At the hybrid DFT (HSE06) level, a (110) slab of Ir₃InAl₂ in P4/mmm (film 10.5 angstroms in thickness) shows a workfunction of 4.93 eV.
At the DFT (PBEsol) level, a (100) slab of YMnFeSi₂ in I4̄m2 (film 5.8 angstroms in thickness) shows a workfunction of 4.03 eV.